Simulation summary

## the product complex of the gas-phase ligand exchange NbBr5 + AlH(CH3)2 → NbHBr4 + Al(CH3)2Br, singlet
ωB97X-D3(BJ) results
Al-Br distance (bond that the reaction forms): 2.44 Å
Al-Br Mayer bond order (bond that the reaction forms): 0.60

## product adduct in the gas-phase ligand-exchange reaction of BBr₃ with AlCl₃ to give BBr₂Cl and AlBrCl₂, singlet spin state
ωB97X-D3(BJ) results
Al-Br distance (bond that the reaction forms): 2.24 Å
Al-Br Mayer bond order (bond that the reaction forms): 1.18

## gaseous AlH(CH3)Br
PBE0-D3(BJ) results
Al-Br distance (centre to ligand): 2.262 Å
Al-C distance (centre to ligand): 1.938 Å
Al-H distance (centre to ligand): 1.578 Å
intrinsic atomic orbital charge on the central Al: 0.92 e
Bader charge on the central Al: 2.26 e

## transition state for the gas-phase ligand-exchange reaction SiBr₄ + AlH₃ → SiHBr₃ + AlH₂Br, step 2 of 2 on the singlet surface
ωB97X-D3(BJ) results
Al-Br distance (bond that the reaction forms): 2.38 Å
Al-Br Mayer bond order (bond that the reaction forms): 0.73

## intermediate in the gas-phase ligand metathesis NbBr₅ + Al(CH₃)₂Cl → NbBr₄Cl + Al(CH₃)₂Br, total spin 0, having both the existing and the new bonds
ωB97X-D3(BJ) results
Al-Br distance (bond that the reaction forms): 2.45 Å
Al-Br Mayer bond order (bond that the reaction forms): 0.55